r2SCAN+rVV10 on rescaled r2SCAN geometries predicts that one P atom captured by the Os monovacancy in cubic AlOs (space group Pm-3m, no. 221) (remark: not checked against measurements) has a base-10 logarithm of the number of vacancies per host atom needed to bind half of the phosphorus atoms at 100 °C of -69.4, a base-10 logarithm of the number of vacancies per host atom needed to bind half of the phosphorus atoms at 400 °C of -39.1 and a base-10 logarithm of the number of vacancies per host atom needed to bind half of the phosphorus atoms at 800 °C of -25.1.